orthorhombic CaMgAuIn in Amm2
functional: r2SCAN
elastic constant (C11): 78.8 GPa
elastic constant (C12): 56.3 GPa
elastic constant (C13): 31.2 GPa
elastic constant (C22): 75.4 GPa
elastic constant (C23): 48.3 GPa
elastic constant (C33): 82.2 GPa

Sc3Te3Se in I4132
functional: r²SCAN+rVV10
elastic constant (C11): 115 GPa
elastic constant (C12): 21.3 GPa
elastic constant (C44): 31.1 GPa

hexagonal CaYPd4In2 in P-6m2
functional: r2SCAN
elastic constant (C11): 148 GPa
elastic constant (C12): 82.3 GPa
elastic constant (C13): 57.8 GPa
elastic constant (C33): 110 GPa
elastic constant (C44): 30.3 GPa

Ca2AlRuO6 in C2/m
functional: r2SCAN
elastic constant (C44): 71.6 GPa
elastic constant (C55): 105 GPa
elastic constant (C66): 59.0 GPa
elastic constant (C15): 0.4 GPa
elastic constant (C25): -7.3 GPa
elastic constant (C35): -23.2 GPa

monoclinic Au3InBi in P21/m
functional: r2SCAN
remark: elastically unstable
elastic constant (C11): 105 GPa
elastic constant (C12): 81.3 GPa
elastic constant (C13): 85.5 GPa
elastic constant (C22): 102 GPa
elastic constant (C23): 79.5 GPa
elastic constant (C33): 129 GPa

monoclinic SrCuScS3 in P21/m
functional: r2SCAN
elastic constant (C44): 37.1 GPa
elastic constant (C55): 35.3 GPa
elastic constant (C66): 49.3 GPa
elastic constant (C15): -7.1 GPa
elastic constant (C25): -0.5 GPa
elastic constant (C35): 4.7 GPa

monoclinic Y6GaTe3S2 in C2/m
functional: r²SCAN+rVV10
elastic constant (C46): 22.8 GPa

monoclinic AgGeSeS2 in C2/m
functional: r²SCAN+rVV10
elastic constant (C11): 32.4 GPa
elastic constant (C12): 11.6 GPa
elastic constant (C13): 10.5 GPa
elastic constant (C22): 101 GPa
elastic constant (C23): 27.5 GPa
elastic constant (C33): 36.2 GPa

tetragonal CaLaAu4Zn2 in P4/mmm
functional: r2SCAN
remark: elastically unstable
elastic constant (C11): 52.5 GPa
elastic constant (C12): 104 GPa
elastic constant (C13): 66.6 GPa
elastic constant (C33): 97.7 GPa
elastic constant (C44): -33.4 GPa
elastic constant (C66): 10.0 GPa

quartz-type BAsO4 in P3121
functional: r2SCAN
elastic constant (C11): 144 GPa
elastic constant (C12): 44.2 GPa
elastic constant (C13): 50.4 GPa
elastic constant (C33): 226 GPa
elastic constant (C44): 83.1 GPa
elastic constant (C14): -1.7 GPa

tetragonal Sc2HfZn in P4/mmm
functional: r2SCAN
elastic constant (C11): 138 GPa
elastic constant (C12): 39.6 GPa
elastic constant (C13): 63.0 GPa
elastic constant (C33): 115 GPa
elastic constant (C44): 73.1 GPa
elastic constant (C66): 40.7 GPa

orthorhombic triuranium octoxide in Ama2
functional: r²SCAN+U
elastic constant (C11): 452 GPa
elastic constant (C12): 11.8 GPa
elastic constant (C13): 20.2 GPa
elastic constant (C22): 232 GPa
elastic constant (C23): 179 GPa
elastic constant (C33): 314 GPa